Compound, Space group, Functional, Theoretical band gap [eV]
monoclinic Gd(OH)Se, P2_1/m, HSE06, 3.12
rhombohedral Hg2In8SnSe3S13, R3m, HSE06, 0.96
Ni5Tl2Ga, I4/mmm, r2SCAN, 0.00
hexagonal AlTaN2, P6_3mc, DD-RSH-CAM with spin-orbit coupling, 1.10